{"formula": "Fm-3m Ag(100) on P-3m1 La2O2S(0001)", "xc": "r2SCAN+rVV10", "remark": "this method failed a lab check: work of separation", "separation work [J/m^2]": 0.754}
{"formula": "ML GaTe/Sc(0001)", "xc": "r2SCAN+rVV10 with HSE06 band edges", "remark": "the sheet didn't stay whole; this method failed a lab check: a barrier's change between two contacts, against spectra", "n-SBH [eV]": 0.886, "p-SBH [eV]": 1.24}
{"formula": "CdTe/CdMgTe (Cd content 93.75%) heterojunction, strained to CdTe (001)", "xc": "HSE06 + SOC", "CBO (Cd₀.₉₃₇₅Mg₀.₀₆₂₅Te − CdTe) [eV]": 0.0570, "VBO (CdTe − Cd₀.₉₃₇₅Mg₀.₀₆₂₅Te) [eV]": 0.0357, "calculated band gap E_g of CdTe [eV]": 1.27, "calculated band gap E_g of Cd₀.₉₃₇₅Mg₀.₀₆₂₅Te [eV]": 1.36}
{"formula": "Cd on BeTe(001)", "xc": "r2SCAN", "interfacial energy σ [J/m^2]": 0.243}
{"formula": "Ti₁₉Si₈", "sg": "Cmmm", "xc": "r2SCAN", "formation energy [eV per atom]": -0.61}
{"formula": "Pnma CaSnO3(001) on Pm-3m BaSnO3(110)", "xc": "r2SCAN+rVV10 with HSE06 band edges", "VBO (CaSnO₃ − BaSnO₃) [eV]": -0.0264, "CBO (CaSnO₃ − BaSnO₃) [eV]": 1.60}
{"formula": "zinc-blende ZnTe(110)/orthorhombic GeS(100)", "xc": "r2SCAN+rVV10 with HSE06 band edges", "VBO (ZnTe − GeS) [eV]": -0.273, "CBO (ZnTe − GeS) [eV]": 0.0719}
{"formula": "monoclinic MnPS₃(001)/monoclinic NiPS₃(001)", "xc": "r2SCAN+rVV10 with HSE06 band edges", "VBO (MnPS₃ − NiPS₃) [eV]": 0.271, "CBO (MnPS₃ − NiPS₃) [eV]": 0.265}